With TM, we obtain for O2 Pb8 S3 Se1 Te2 (space group Pmm2) (remark: doubtful) an extinction coefficient at 589 nm of 1.784.